Simulation summary

r²SCAN run on tetragonal vanadium monohydride (space group #119) finished: crystallographic density D_x = 5.23 g/cm³, ΔE vs. competing phases = 13 meV atom⁻¹, energy of cohesion = 3.77 eV per atom, total density of states (TDOS) at E_F = 0.13 per eV per atom [measured: VH (phase not stated): density 5.4 g/cm³]
PBEsol, Reuss's bound at 300 K run on Mo2CuAl5 (space group P-4m2) finished: bulk modulus in the Reuss approximation at 300 K calculated with the PBEsol functional = 148.6 GPa